Q: What does r2SCAN+rVV10//rev-vdW-DF2 give for Rh(acac)3 adsorbed on Al/Rh-terminated RhAl(110) (acac: acetylacetonate) (remark: the same calculation in rev-vdW-DF2 missed its lab check)?
A: The adsorption energy E$_{ads}$ (negative = bound) is -1.38 eV and the ΔE$_f$ [Rh(s), CH$_4$(g), H$_2$O(g), H$_2$(g) reference] is 17.26 eV.

Task: estimate the ωB97X-D3(BJ) result for gaseous BeF2⁻ (doublet, anion of: beryllium difluoride) (remark: the ion is at best metastable).
Answer: centre-to-ligand Be–F distance 1.441 Å and angle between two Be–F bonds 132 deg

Q: What does detailed balance with unit sticking on rev-vdW-DF2 give for HF adsorbed at the Si-terminated (011) face of MnP-structured RhSi, with axes b < a < c (remark: this method missed its lab check on binding energies)?
A: The log₁₀ of the desorption rate coefficient in s⁻¹ at 200 °C is 10.9, the log₁₀ of the desorption rate coefficient in s⁻¹ at 300 °C is 11.3 and the log₁₀ of the desorption rate coefficient in s⁻¹ at 400 °C is 11.6.

Task: estimate the HISS result for an O vacancy that has trapped two H in amorphous In–Ga–Zn oxide of composition In:Ga:Zn = 3:1:2 (mean over sites, Fermi level at the conduction band minimum, against ½O2 and ½H2) (remark: a learned potential made the glass; not checked against measurements).
Answer: formation energy of the defect in the +2 charge state 2.95 eV and formation energy of the defect in the 0 charge state 4.08 eV

Q: What does r2SCAN give for an O atom (bonded to 3 Ga; 3.65 Å from the defect) at interstitial H (charge +1; as a hydroxyl; nearest metals Ga at 2.6 Å, Zn at 2.6 Å, Ga at 2.6 Å, Ga at 2.9 Å and Ga at 3.3 Å) in amorphous In-Ga-Zn oxide (In:Ga:Zn = 2:3:1) (remark: such values missed their lab check; a learned potential made the glass)?
A: The ¹⁷O C_Q is 5.90 MHz and the EFG tensor asymmetry is 0.19.

Q: What does transition-state theory on ωB97M-V//r2SCAN+rVV10 give for the reaction [C6H4N3]* + Ru(EtCp)2 → EtCp* + [C6H4N3]Ru(EtCp) (Ru(EtCp)2 = bis(ethylcyclopentadienyl)ruthenium) at a full inhibitor layer of benzotriazole (bound by benzotriazole + OH* → C6H4N3* + H2O; 2.1 per nm²) on a-SiO$_2$ (4.1 OH/nm²) (1.45 nm² cell, gas at 10 Pa) (remark: not checked against measurements; a higher saddle may lie on the way; from a constrained structure, not a true saddle; one patch of a glass that a learned potential made; the slab has a lower form; with estimated vibrations)?
A: The log10 of the net rate per site in s⁻¹ at 150 °C, ignoring competing reactions is -46.1, the log10 of the net rate per site in s⁻¹ at 250 °C, ignoring competing reactions is -38.0 and the log10 of the net rate per site in s⁻¹ at 350 °C, ignoring competing reactions is -32.4.

Task: estimate the HSE06-D3(BJ)//r2SCAN+rVV10 result for the ligand transfer F* + AlCl(CH3)2 → Cl* + AlF(CH3)2, which hands Cl to a top Al atom (originally bonded to 3 O and 3 F; already with 2 Cl in place of as many F) on fluorinated α-Al2O3(0001), with 15.3 F per nm² (1.37 nm² cell) (remark: not checked against measurements).
Answer: pre-reaction adsorption energy, negative for a bound state -0.52 eV

Q: What does binary-encounter-Bethe (BEB) theory on Hartree-Fock orbitals with an ωB97M-V threshold give for gaseous CH3CF3 (name: 1,1,1-trifluoroethane)?
A: The maximum total electron ionization cross section σ$_{max}$ is 6.77 Å².